Calculated properties

Q: What does DFT-HSE06 give for an O atom (bonded to 2 Si at 1.60 to 1.65 Å with an angle of 159°; 2.9 Å from the defect's centre; 0.4 Å into the amorphous SiO2 from the interface) at interstitial H (charge -1; 1.1 Å into the amorphous SiO2 from the interface) in a stack of SiO2/Si(110) stack (remark: one small model of the interface)?
A: The intrinsic-atomic-orbital (IAO) charge of O (ground state) is -0.92 e.

Q: What does DFT-HSE06 give for an O atom (bonded to 1 Si at 1.62 Å and 2 Hf at 2.08 to 2.52 Å; 2.8 Å from the defect's centre; 0.2 Å into the monoclinic HfO2 from the interface) at an O vacancy (charge -1; spin moment 1 μB; 0.6 Å into the amorphous SiO2 from the interface) in a stack of m-HfO2(001)/a-SiO2 heterostructure (remark: one small model of the interface)?
A: The intrinsic-atomic-orbital (IAO) charge of O (ground state) is -0.88 e.

Q: What does DFT-HSE06 give for an O atom (bonded to 2 Si at 1.60 to 1.61 Å with an angle of 150°; 2.4 Å from the defect's centre; 6.4 Å into the amorphous SiO2 from the other interface) at an O vacancy (charge 0; 5.9 Å into the amorphous SiO2 from the interface) in a stack of a-Al2O3 on a-SiO2 (remark: one small model of the interface)?
A: The intrinsic-atomic-orbital (IAO) charge of O (ground state) is -0.92 e.

Q: What does DFT-HSE06 give for an O atom (bonded to 1 H at 0.97 Å, 1 Si at 1.69 Å and 1 Ga at 1.95 Å; bonded to the added H; 2.9 Å into the amorphous SiO2 from the interface at the N face (000-1) of GaN) at interstitial H (charge +1; 3.4 Å into the amorphous SiO2 from the interface at the N face (000-1) of GaN) in a stack of GaN/SiO2 heterostructure formed on the polar surfaces of GaN (remark: one small model of the interface)?
A: The intrinsic-atomic-orbital (IAO) charge of O (ground state) is -0.73 e.